{"compound": "amorphous InGaZnO4 of low density (5.53 g/cm³)", "system": "In atom (bonded to 6 O; 2.90 Å from the defect) at interstitial H (charge +1; as a hydroxyl; nearest metals Ga at 2.3 Å, In at 2.8 Å, In at 2.9 Å, In at 3.2 Å and In at 3.3 Å)", "method": "r2SCAN", "remark": "not checked against measurements; a learned potential made the glass; without the cell's charged background, about 0.2 eV higher per unit of positive charge; with the core hole its sign may differ", "initial-state In 1s core-level shift (CLS) from the mean In binding energy in the defect-free film [eV]": -0.13, "initial-state contribution to the In 1s binding energy shift, referenced to the same atom with no defect present [eV]": 0.11}